- reactant complex of the gas-phase reaction Al(CH3CH(CH3)O)(CH3)2 + Si(OH)3(Si(OH)3) → Al(CH3CH(CH3)O)(Si(OH)3)(CH3) + Si(OH)3(CH3), singlet; second reactant: a molecular model of an oxygen vacancy, which is an Si-Si bond; surface modeled: silica: PBE0-D3(BJ)//ωB97X-D3(BJ) (remark: not checked against measurements) enthalpy at 298 K relative to the separated reactants -122.6 kJ/mol